First-principles data

Crystal & Space group & System & Method & Remark & ΔE$_{f}$ [eV atom⁻¹] & measured \\
\hline
tin(IV) oxide & P4$_{2}$/nmc & - & RPBE & doubtful: it includes the strain energy of another functional's geometry & -1.32 & SnO2 (rutile, P42/mnm): formation enthalpy = -138.8 kcal/mol \\
Bi$_{2}$Sb$_{2}$STe$_{5}$ & Pm & 2D form, 1L nanosheet & MACE-MPA-0+D3(BJ) (machine-learned potential) & - & -0.13 & - \\
3R-gallium monoselenide & - & 2D form, 1L nanosheet & r²SCAN & doubtful: it includes the strain energy of another functional's geometry & -0.69 & - \\
Ga$_{4}$Se$_{3}$S$_{3}$ & P1 & - & PBE+D4 & doubtful: it includes the strain energy of another functional's geometry & -0.68 & - \\
ScGaO$_{3}$ & R$\bar{3}$ & - & r²SCAN & doubtful: it includes the strain energy of another functional's geometry & -2.94 & - \\
KTl$_{2}$Bi$_{3}$S$_{6}$ & C2/m & - & LAK & doubtful: it includes the strain energy of another functional's geometry & -0.67 & - \\
Fe$_{2}$SSe & P4mm & - & MACE-MPA-0 (machine-learned potential) & doubtful: it includes the strain energy of another functional's geometry & -0.40 & - \\
2H-vanadium(IV) sulfide & P6$_{3}$/mmc & 2D form, 1L nanosheet & PBE+D3(BJ) & - & -0.90 & - \\